* Ni5Co2Sn (I4/mmm, No. 139): PBEsol lattice constant a 3.579 Å, lattice constant c 14.29 Å, density 9.616 g/cm³, mean distance to the nearest neighbour 2.450 Å, shortest distance from Sn to its first shell of neighbours 2.531 Å, longest distance from Sn to its first shell of neighbours 2.627 Å
* monoclinic benzene (C6H6) (P2_1/c, No. 14): r2SCAN+D4 electron effective mass 1.45 electron masses
* Sc2Ni4AlSi3 (P-4m2, No. 115), [110]–[001] shear strain: +3.38%: vdW-DF-C09 density of states within about 0.2 eV of the Fermi level 0.573 states/eV per atom
* Zr2TaVGe2 (Immm, No. 71): optB88-vdW volume 18.0 Å³ per atom
* ordered MgSe0.125Te0.875 (Pmm2, No. 25): PBEsol hole mass (harmonic mean over directions) 0.420 m_e
* Ru3Ni (Cmmm, No. 65), fixed Fe3Ni cell: HSE06 density of states within about 0.2 eV of the Fermi level 0.927 states/eV per atom, mean Fermi velocity 4.313 10⁵ m/s
* FePt4Zn (P4/mmm): PET-OMat-S (machine-learned potential) elastic constant C44 80.31 GPa, Poisson's ratio (Hill average) 0.339, longitudinal speed of sound in a polycrystal 4.061 km/s, transverse speed of sound in a polycrystal 2.003 km/s, elastic Debye temperature 273.1 K
* PbZnSeTe (Cc, No. 9): PBEsol formation energy -0.38 eV per atom
* Co6Sn5Al (Cmmm), +3.6% biaxial strain in the (010) plane, other dimensions held: HSE06 magnetic moment 0.53 μB per atom
* Mn6Fe3Co2Ni (Cc, No. 9): r2SCAN density 9.190 g/cm³, mean distance to the nearest neighbour 2.381 Å, lattice constant a 8.905 Å, lattice constant b 7.302 Å, lattice constant c 8.534 Å, β of the conventional cell 118.7 °
* Sb2O5 (Pbam, No. 55): SevenNet-0 (machine-learned potential) energy relative to the C2/c structure 63.66 meV/atom
* Li2CdSiSe4 (Pmn2_1, No. 31): PBEsol electron effective mass 0.20 electron masses